First-principles data

Compound, Space group, Theory, Remark, Energy of formation [eV/atom]
monoclinic IrPTe, "P2_1/c, no. 14", DFT (PBEsol), -, -0.55
tetragonal Ir5Al, "P4/mmm, no. 123", DFT-LDA, -, 0.12
rhombohedral In2GaBN4, "R3m, no. 160", PET-OMAD-S (machine-learned potential), -, -0.05
cubic LiHfIrGe, "F-43m, no. 216", MACE-MPA-0 (machine-learned potential), -, -0.74
PbHgTe2, P4/mmm, PET-OMat-S (machine-learned potential), -, -0.04
tetragonal CrFe3, "P4/mmm, no. 123", DFT (PBEsol), -, 0.06
Mn4Fe2PbGa, P-4m2, SevenNet-l3i5 (machine-learned potential), not the ground state; doubtful: it relaxed to a cell whose proportions differ from the given one's by over 8%, 0.21
tetragonal Mn2IrRh2PtAl2, "I-4, no. 82", DFT (PBEsol), -, -0.62